First-principles data

[DFT (LDA)] Sn2S3Te (No. 156), S_Sn^{0} defect (next to 6 S), 24-atom supercell, referenced to the pure elements (remark: doubtful: it includes the strain energy of another functional's geometry): ΔEf = 2.68 eV